Ga2PAs, (010) film, about 14 Å thick ({11-20} on the underlying hexagonal axes)
functional: PBEsol+D3
calculated band gap: 0.57 eV

AsI6MnTl (#149)
functional: PET-OMat-S (machine-learned potential)
shear modulus (Hill average): 5.86 GPa
Young's modulus (Hill average): 15.23 GPa
elastic constant C11: 27.63 GPa
elastic constant C12: 11.88 GPa
elastic constant C13: 8.54 GPa
elastic constant C33: 12.50 GPa

SbSe3Te4Y8 (#166), substitutional S on the Te site (STe) (site 1 of 2), site fraction 1/8
functional: DFT (PBEsol)
density of states within about 0.4 eV of the Fermi level: 0.443 states/eV per atom

CsVS3 (P-1), (100) surface, 10.3 Å film
functional: DFT (PBEsol)
electron affinity: 4.09 eV

cobalt distannide (#140), substitutional Ge on the Co site (GeCo), site fraction 1/8
functional: vdW-DF2
density of states within about 0.4 eV of the Fermi level: 0.602 states/eV per atom

In3Al2P3Sb2 (Cm)
functional: PET-MAD-S 1.6 (machine-learned potential)
volume: 26.7 Å³/atom

TiNi5Si (P4/mmm), neutral Ni-on-Ti antisite, 28-atom cell
functional: r2SCAN meta-GGA
mean outward shift of the defect site's first shell of neighbours: -0.026 Å
largest shift of a host atom: 0.038 Å

Hf2N3Sr (#12), substitutional F on the N site (FN) (4-fold site), site fraction 1/15
functional: r2SCAN+SOC
density of states within about 0.4 eV of the Fermi level: 0.249 states/eV per atom

AsPd2Ru2Sb (#115)
functional: PET-OMAD-S (machine-learned potential)
elastic Debye temperature: 310.7 K

As2STe2 (#166), isolated sheet, 3L
functional: rVV10
calculated band gap: 0.61 eV

CRh3Sc (#221), neutral B interstitial (B_i), calculated in a cell of 35 atoms
functional: HSE06 hybrid DFT
calculated gap between filled and empty levels: 0.000 eV

Al5Mo2Ru (#123), substitutional Pd on the Ru site (PdRu), site fraction 1/4
functional: HSE06 hybrid DFT
remark: doubtful: it includes the strain energy of another functional's geometry
substitution energy: -1.16 eV

Ca3La2 (R-3m), (11-20) surface, 5.6 Å film
functional: HISS
density of states within about 0.2 eV of the Fermi level: 1.041 states/eV per atom

SrMg11Pt (C2/m), Ba substituting for Sr, 1 in 4
functional: DFT (PBEsol)
substitution energy: -0.03 eV

ClCsF2 (#12), (010) face, 12.1 Å slab
functional: HISS+SOC
calculated smallest direct gap: 6.274 eV

Co2Ge3 (#15), (010) face, 7.4 Å slab
functional: r2SCAN+rVV10
calculated band gap: 0.00 eV